Computed values

hcp metallic lead(0001) surface [P6_3/mmc], 17.5 Å thick by LDA => surface energy 0.4 J/m^2; vs observed: Pb (Fm-3m): mean surface energy = 0.62 J/m² (high temperature, printed temperature unit doubtful)
Sc6CdIn [P-6m2], Ta substituting for Sc (site 2 of 2), 1 in 18 by r²SCAN (remark: doubtful: the average over energy may be far from the value at the Fermi level itself, and can even change the other way) => electronic density of states near the Fermi level (within about 0.4 eV) 1.189 states/eV per atom
InGaAsSb(11-20) surface [P3m1], 6.5 Å thick by GGA-PBEsol => VBM depth below vacuum 5.1 eV
Zr2HfN3 [P2/m], neutral interstitial N, 24-atom supercell, referenced to the pure elements by r2SCAN+SOC (remark: doubtful: it includes the strain energy of another functional's geometry) => ΔE_f 2.4 eV
AlInS3(11-20) surface [R3c], 6.4 Å thick by GGA-PBE => computed lowest direct band-gap energy E_dir 1.199 eV
germanium oxide, film with its surfaces parallel to the (101) planes, ~7 Å thick by GGA-PBE => conduction band minimum below the vacuum level 5.0 eV
Ti5NbRu6 [I4/mmm], Hf substituting for Ti (site 3 of 3), 20% Hf by WC+SOC => electronic density of states near the Fermi level (within about 0.4 eV) 0.562 states/eV per atom
HgCdMgTe3 [Imm2] by LDA => V/N 33 Å^3/atom
calcite-type ferric borate, Mg at the Fe position, on 1 of 8 sublattice sites by PBEsol+U => net spin magnetisation per cell 3.999 μ_B, maximum local spin moment 4.266 μ_B
Ta2Ga3 [P4/m], (100) surface, 9.6 Å film by GGA-PBE => average nearest-neighbor distance 2.724 angstrom, film thickness measured between the outermost atomic centers 8.743 angstrom, minimum nearest-neighbour distance 2.669 angstrom
NbTl3Se4 [I-43m], Ti at the Nb position, on 1 of 4 sublattice sites by GGA-PBE => a-axis lattice constant 7.988 angstrom, mean dopant-site bond length (CN = 4) 2.413 angstrom, ΔV_atom/V_atom -1.973 %
molybdenum(IV) sulfide, two-dimensional crystal by GGA-PBE => conduction band minimum below the vacuum level 4.2 eV